At the r²SCAN+rVV10 level, HF-treated amorphous HfO2 (bare before treatment, 15.1 HF/nm² adsorbed) (in-plane supercell area: 1.20 nm2) (remark: a rebuilt layer, which a real surface needn't reach; from a provisional projection; one patch of a glass that a learned potential made) shows a mean F-Hf ICOHP for added fluorine bonded to 1 Hf of -5.73 eV and a mean ICOBI per F–Hf bond, added F with 1 Hf neighbours of 0.63.